First-principles data

r2SCAN+rVV10 predicts that hexagonal SrPd5 (0001) with a cubic YMg (111) overlayer has a work of separation of 5.22 J/m², a shortest distance across of 2.66 Å and a contact potential of -2.30 eV.